[r2SCAN+rVV10] SnSe₂/BiTeCl bilayer: binding energy = 10.21 meV/Å², spacing = 3.405 Å, interface dipole = 0.011 eV
[r2SCAN+rVV10] arsenene/MgAl₂Se₄ bilayer: binding energy = 10.97 meV/Å², spacing = 3.892 Å, interface dipole = 0.066 eV
[r2SCAN+rVV10] In2Se3-oct/GeI₂ bilayer: binding energy = 11.35 meV/Å², spacing = 3.629 Å, interface dipole = 0.137 eV
[r2SCAN+rVV10] SnS2 on Mo0.75W0.25S2: binding energy = 15.03 meV/Å², spacing = 3.392 Å, interface dipole = -0.037 eV